First-principles data

| Crystal | Symmetry | Case | Functional | Result |
|---|---|---|---|---|
| ordered MoTe₁.₇₅S₀.₂₅ | #8 | +3% biaxial strain in the (001) plane, other dimensions held | rev-vdW-DF2 | average nearest-neighbor distance 2.657 Å; shortest bond length from S to its first coordination sphere 2.421 Å; maximum distance from S to its first-shell neighbors 2.471 Å |
| LiAu2 | P-3m1 | - | PET-OMAD-S (machine-learned potential) | formation energy per atom -0.3 eV atom⁻¹ |
| ordered Mg₀.₂Cd₀.₈S | #82 | - | r²SCAN | directionally averaged hole effective mass (harmonic mean) 0.442 mₑ |
| Cu₇Ni | #65 | - | PBE | average volume per atom 12 Å³ per atom |